First-principles data

r2SCAN run on orthorhombic Sc6Rh5Ag (space group Immm, No. 71) finished: states at the Fermi level per eV per atom of its element (Sc 3d) = 0.41, states at the Fermi level per eV per atom of its element (Rh 4d) = 0.35, states at the Fermi level per eV per atom of its element (Ag 4d) = 0.11
r2SCAN run on monoclinic La3Sc2S7 (space group Cm, No. 8) finished: elastic constant (C44) = 28.0 GPa, elastic constant (C55) = 40.1 GPa, elastic constant (C66) = 53.5 GPa, elastic constant (C15) = -7.1 GPa, elastic constant (C25) = -2.9 GPa, elastic constant (C35) = -0.8 GPa